First-principles data

* a Si dangling bond (backed by three O) near the interface of SiO2 on the polar faces of 4H-SiC, 4.6 Å into the amorphous SiO2 from interface 1, the Si face, (0001), of 4H-SiC against SiO2, total charge 0, reaction: Si-H → bare Si + H on a nearby anion: RPBE + transition-state theory with a kT/h prefactor (remark: one path at one site in one model; the same calculation in HSE06 missed its lab check) log10 kf (kf in s⁻¹, ZPE-corrected) at 125 °C -28.4, log10 kf (kf in s⁻¹, ZPE-corrected) at 400 °C -11.3, log10(k_rev/s⁻¹) with zero-point energy correction at 125 °C -2.6, log10(k_rev/s⁻¹) with zero-point energy correction at 400 °C 4.0
* O vacancy near the Si(001)/SiO2 boundary (model no. 2), 1.4 Å into the Si from interface 1, total charge 0, reaction: Si-Si + NH3 → Si-NH2 + H-Si: HSE06 + transition-state theory with a kT/h prefactor (remark: one path at one site in one model; the bonds that change differ from those named; may include a change elsewhere in the stack; not checked against measurements) log10 kf (kf in s⁻¹, ZPE-corrected) at 125 °C -1.2, log10 kf (kf in s⁻¹, ZPE-corrected) at 400 °C 4.8, log10(k_rev/s⁻¹) with zero-point energy correction at 125 °C 3.0, log10(k_rev/s⁻¹) with zero-point energy correction at 400 °C 7.3
* O vacancy near the amorphous HfO2/amorphous In3GaZn2O8 interface, 6.4 Å into the amorphous In3GaZn2O8 from interface 1, total charge +1, reaction: H in the O vacancy → the vacancy + H on a nearby anion: r2SCAN + transition-state theory with a kT/h prefactor (remark: one path at one site in one model; not checked against measurements) log10 kf (kf in s⁻¹, ZPE-corrected) at 125 °C -3.0, log10 kf (kf in s⁻¹, ZPE-corrected) at 400 °C 3.7, log10(k_rev/s⁻¹) with zero-point energy correction at 125 °C 8.1, log10(k_rev/s⁻¹) with zero-point energy correction at 400 °C 10.3
* O vacancy near the amorphous SiO2/amorphous InGaZnO4 interface, 2.2 Å into the amorphous InGaZnO4 from interface 2, total charge 0, reaction: the O vacancy + H2 → 2 H on its cations: HISS + transition-state theory with a kT/h prefactor (remark: one path at one site in one model; not checked against measurements) log10 kf (kf in s⁻¹, ZPE-corrected) at 125 °C 2.6, log10 kf (kf in s⁻¹, ZPE-corrected) at 400 °C 7.1
* a Ge dangling bond (backed by two Ge and one O) near the interface of GeO2 on Ge(001), 0.9 Å into the Ge from interface 1, total charge 0, reaction: Ge• + H2 → Ge-H + H: HISS + transition-state theory with a kT/h prefactor (remark: one path at one site in one model; the released atom ends up bonded, not free; not checked against measurements) log10 kf (kf in s⁻¹, ZPE-corrected) at 125 °C -1.5, log10 kf (kf in s⁻¹, ZPE-corrected) at 400 °C 4.6
* regular Hf-O bond near the interface of orthorhombic Hf0.5Zr0.5O2(100) on amorphous SiO2, 0.2 Å into the orthorhombic Hf0.5Zr0.5O2 from interface 1, total charge 0, reaction: among the atoms of Hf-O + H2O, a step that breaks Hf-O, O-Si and O-H and forms O-H: HSE06 + transition-state theory with a kT/h prefactor (remark: one path at one site in one model; a more direct path may be much lower; not checked against measurements) log10 kf (kf in s⁻¹, ZPE-corrected) at 125 °C 2.3, log10 kf (kf in s⁻¹, ZPE-corrected) at 400 °C 6.9, log10(k_rev/s⁻¹) with zero-point energy correction at 125 °C 5.6, log10(k_rev/s⁻¹) with zero-point energy correction at 400 °C 8.8
* regular Al-O bond near the interface of Al2O3 on Al0.25Ga0.75N(0001), 1.6 Å into the amorphous Al2O3 from interface 1, the Ga face, (0001), of Al0.25Ga0.75N against Al2O3, total charge 0, reaction: Al-O + H2 → Al-H + H-O: HSE06 + transition-state theory with a kT/h prefactor (remark: one path at one site in one model; not checked against measurements) log10 kf (kf in s⁻¹, ZPE-corrected) at 125 °C 8.8, log10 kf (kf in s⁻¹, ZPE-corrected) at 400 °C 10.7
* O vacancy near the amorphous HfO2/amorphous InGaZnO4 interface, 2.4 Å into the amorphous InGaZnO4 from interface 1, total charge +2, reaction: H in the O vacancy + H on a nearby anion → the vacancy + H2: HSE06 + transition-state theory with a kT/h prefactor (remark: one path at one site in one model; not checked against measurements) log10 kf (kf in s⁻¹, ZPE-corrected) at 125 °C 1.8, log10 kf (kf in s⁻¹, ZPE-corrected) at 400 °C 6.6, log10(k_rev/s⁻¹) with zero-point energy correction at 125 °C 5.8, log10(k_rev/s⁻¹) with zero-point energy correction at 400 °C 8.9
* a regular O atom near the interface of amorphous HfO2 on amorphous InGa3Zn2O8, 0.9 Å into the amorphous HfO2 from interface 2, total charge +1, reaction: O-H → H on another O, sought towards the channel's middle: HISS + transition-state theory with a kT/h prefactor (remark: one path at one site in one model; the reactants have a lower arrangement; not checked against measurements) log10 kf (kf in s⁻¹, ZPE-corrected) at 125 °C 6.8, log10 kf (kf in s⁻¹, ZPE-corrected) at 400 °C 9.5
* N vacancy near the interface of Si3N4 on the polar faces of Al0.25Ga0.75N, 5.9 Å into the Al0.25Ga0.75N from interface 2, the N face, (000-1), of Al0.25Ga0.75N against Si3N4, total charge +2, reaction: H in the N vacancy → the vacancy + H on a nearby anion: r2SCAN + transition-state theory with a kT/h prefactor (remark: one path at one site in one model; not checked against measurements) log10 kf (kf in s⁻¹, ZPE-corrected) at 125 °C -15.4, log10 kf (kf in s⁻¹, ZPE-corrected) at 400 °C -3.6, log10(k_rev/s⁻¹) with zero-point energy correction at 125 °C -7.7, log10(k_rev/s⁻¹) with zero-point energy correction at 400 °C 0.9
* an N vacancy near the interface of h-BN on monolayer MoS2, 1.8 Å into the h-BN from interface 1, total charge +1, reaction: the N vacancy + H2 → 2 H on its cations: HSE06+D3(BJ) + transition-state theory with a kT/h prefactor (remark: one path at one site in one model; an end point may not be fully relaxed; may include a change elsewhere in the stack; not checked against measurements) log10 kf (kf in s⁻¹, ZPE-corrected) at 125 °C 11.0, log10 kf (kf in s⁻¹, ZPE-corrected) at 400 °C 12.0, log10(k_rev/s⁻¹) with zero-point energy correction at 125 °C -12.2, log10(k_rev/s⁻¹) with zero-point energy correction at 400 °C -1.7
* SiO2 on Si0.75Ge0.25(001) with the in-plane lattice parameter of the Si0.75Ge0.25 fixed to that of Si, Si dangling bond (backed by two Si and one Ge, a model of the Pb1 centre) near the interface, 1.0 Å into the Si0.75Ge0.25 from interface 1, total charge 0, reaction: Si-H + H′2 → Si-H′ + HH′: HSE06 + transition-state theory with a kT/h prefactor (remark: one path at one site in one model; this method missed its lab check) log10 kf (kf in s⁻¹, ZPE-corrected) at 125 °C -19.6, log10 kf (kf in s⁻¹, ZPE-corrected) at 400 °C -6.1, log10(k_rev/s⁻¹) with zero-point energy correction at 125 °C -22.1, log10(k_rev/s⁻¹) with zero-point energy correction at 400 °C -7.5
* O vacancy near the a-Al2O3/c-In2O3(001) (bixbyite) interface, 0.1 Å into the bixbyite In2O3 from interface 2, total charge 0, reaction: the O vacancy + H2 → 2 H on its cations: r2SCAN+rVV10 + transition-state theory with a kT/h prefactor (remark: one path at one site in one model; may include a change elsewhere in the stack; more than one step, with one saddle converged; not checked against measurements) log10 kf (kf in s⁻¹, ZPE-corrected) at 125 °C 3.5, log10 kf (kf in s⁻¹, ZPE-corrected) at 400 °C 7.6, log10(k_rev/s⁻¹) with zero-point energy correction at 125 °C -6.8, log10(k_rev/s⁻¹) with zero-point energy correction at 400 °C 1.5
* an O vacancy near the interface of amorphous HfO2 on amorphous InGaZn4O7, 2.0 Å into the amorphous InGaZn4O7 from interface 2, total charge +2, reaction: H in the O vacancy + H on a nearby anion → the vacancy + H2: r2SCAN + transition-state theory with a kT/h prefactor (remark: one path at one site in one model; the H2 is bound to the site; not checked against measurements) log10 kf (kf in s⁻¹, ZPE-corrected) at 125 °C -6.7, log10 kf (kf in s⁻¹, ZPE-corrected) at 400 °C 1.6, log10(k_rev/s⁻¹) with zero-point energy correction at 125 °C 4.4, log10(k_rev/s⁻¹) with zero-point energy correction at 400 °C 8.1
* regular Hf-O bond near the a-HfO2/a-SiO2 interface, 2.1 Å into the amorphous HfO2 from interface 1, total charge 0, reaction: Hf-O + H2 → Hf-H + H-O: r2SCAN+rVV10 + transition-state theory with a kT/h prefactor (remark: one path at one site in one model; not checked against measurements) log10 kf (kf in s⁻¹, ZPE-corrected) at 125 °C -12.1, log10 kf (kf in s⁻¹, ZPE-corrected) at 400 °C -1.6
* Si dangling bond (back-bonded to two Ge and one O) near the HfO2/SiO2/Si0.75Ge0.25(001) interface with Si0.75Ge0.25 strained to Si, 0.4 Å into the Si0.75Ge0.25 from interface 4, the lower (001) face of Si0.75Ge0.25 against SiO2, total charge 0, reaction: Si-H → H in one of that atom's back bonds: HSE06 + transition-state theory with a kT/h prefactor (remark: one path at one site in one model; this method missed its lab check) log10 kf (kf in s⁻¹, ZPE-corrected) at 125 °C -11.4, log10 kf (kf in s⁻¹, ZPE-corrected) at 400 °C -1.3